Computed values

We ran r2SCAN+U on rhombohedral Bi2FeInO6 in R3, no. 146 and found that its electron mass (in the ab plane) is 19 m_e and its electron mass (along c) is 11 m_e.